Calculations on tetragonal yttrium oxychloride with r2SCAN yield a calculated widest gap near the Fermi level of 5.609 eV and a calculated gap between filled and empty levels of 5.609 eV.

Calculations on MgY2Rh3 (P-3m1, trigonal) with HISS yield a density of states within about 0.4 eV of the Fermi level of 0.241 states/eV per atom.

With WC+SOC, we obtain for MgCuP (P6_3/mmc, hexagonal) a density of states within about 0.4 eV of the Fermi level of 0.122 states/eV per atom.

Calculations on MgF2 (Pbcn) with GW (G0W0 from PBEsol) yield a calculated band gap of 11.39 eV. When MgF2 (P42/mnm) is measured, the band gap is 12.0 eV.

Calculations on Zr2Al3 (Fdd2) with WC yield a density of states within about 0.2 eV of the Fermi level of 0.587 states/eV per atom.

With PBEsol, we obtain for the LaPdSb2 (100) surface (P4/nmm, tetragonal) (6.7-Å-thick slab) a surface energy of 0.96 J/m².

With PBEsol, we obtain for In2AlGa3P4As2 (C2) a hole mass (harmonic mean over directions) of 0.165 m_e, a shear modulus (Hill average) of 39.90 GPa, a Young's modulus (Hill average) of 101.4 GPa, a highest zone-centre vibration of the computed cell of 405.4 cm⁻¹, an energy of mixing from InAl2P2As and InGa2P2As in the Imm2 structure of -1.111 meV/atom and a Poisson's ratio (Hill average) of 0.270.

Calculations on SrMgCu2Zn2 (P-3m1, trigonal) with HSE06 yield a density of states within about 0.2 eV of the Fermi level of 0.356 states/eV per atom.

With PBEsol, we obtain for monoclinic Cu2SiS3 (Cc, monoclinic) a volume of 17.1 Å³ per atom.

Calculations on KAgInCl6 (C2, monoclinic) with LDA (remark: doubtful: it includes the strain energy of another functional's geometry) yield a formation energy of -1.25 eV per atom.

With r2SCAN, we obtain for a Ni-on-Co substitution in ScZrRuCo (F-43m, cubic) (on 1 of 8 sublattice sites) a lattice constant a of 6.408 Å, a mean distance from the doped site to its 8 nearest neighbours of 2.788 Å and a change in volume per atom of 1.720 %.

With MACE-MPA-0 (machine-learned potential), we obtain for As substituting for Au in Au (Im-3m) (1 in 32) a substitution energy of 0.64 eV.

With HSE06, we obtain for the Ag3Te (0001) surface (P6_3/mmc, hexagonal) (4.7-Å-thick slab) an ionization energy of 4.24 eV.

Calculations on a neutral native Sn interstitial in Au2CuSn4 (C2/m, monoclinic) (28-site supercell, all Δμ = 0 relative to the elemental phases) with PBEsol yield a formation energy of 1.67 eV.

Calculations on a neutral missing Sn atom (site 5 of 5) in Au6AgSn5 (Pm, monoclinic) (24-site supercell, all Δμ = 0 relative to the elemental phases) with HSE06 (remark: doubtful: it includes the strain energy of another functional's geometry) yield a formation energy of 1.24 eV.

Calculations on La2AsSe (P4/mmm, tetragonal) with vdW-DF3-opt1 yield a density of states within about 0.4 eV of the Fermi level of 0.371 states/eV per atom.

With PBEsol, we obtain for a (0001) surface slab of AuCu2Sn4 (slab thickness of about 9 Å, indexed in the ordered cell, Sn atoms nearest the surface replaced with Pb) a work function of 3.93 eV.

Calculations on the Al2GeS (110) surface (I-42d, tetragonal) (9.9-Å-thick slab) with PET-OMat-S (machine-learned potential) yield a surface energy of 0.60 J/m².

With r2SCAN, we obtain for Ba2AgCuTe2F2 (P-4m2, tetragonal) a calculated widest gap near the Fermi level of 1.772 eV and a calculated gap between filled and empty levels of 1.772 eV.

With PBEsol, we obtain for WPt4Cu3 (C2/m, monoclinic) (remark: doubtful: it relaxed to a cell whose proportions differ from the given one's by over 8%) a density of states within about 0.4 eV of the Fermi level of 0.580 states/eV per atom.

Calculations on BaAg2BSe4 (I-42m) with PBEsol yield a density of states within about 0.4 eV of the Fermi level of 0.328 states/eV per atom.

Calculations on the CaAg2ZnF8 (010) surface (C2/m, monoclinic) (6.9-Å-thick slab) with PBEsol yield an electron affinity of 7.59 eV.

With r2SCAN, we obtain for a Ra-on-Rb substitution in alpha-rubidium azide (on 1 of 8 sublattice sites) (remark: doubtful) a net spin moment of the cell of 0.179 μB and a largest spin moment on one atom of 0.010 μB.

Calculations on a free-standing 2D crystal of ordered Hf0.25Zr0.25Ti0.5Se2 (C2/m, monoclinic) (2-layer-thick film) with rVV10 yield a cleavage energy of 0.44 J/m².